Compound & Space group & System & Method & Surface energy per unit area [J m⁻²] \\
\hline
yttrium tantalate (YTaO4) & I41/amd, No. 141 & (110) surface & DFT-r2SCAN & 0.9 \\